Simulation summary

Within r2SCAN, Si substituting for Ga near the interface of Al2O3 on GaN(0001) (0.9 Å deep in GaN, interface 1, Ga-face (0001) GaN/Al2O3) (remark: one site in one model; shallow levels aren't counted) is found to have an equilibrium defect charge state across the full band gap of GaN of 1 e.
Ca on Ga's site with added H near the interface of Si3N4 on the polar faces of GaN (3.0 Å deep in GaN, interface 1, Ga-face (0001) GaN/Si3N4) was studied in HISS (remark: one site in one model; shallow levels aren't counted; its depth differs with its charge), where its equilibrium defect charge state across the full band gap of GaN equals 0.00 e.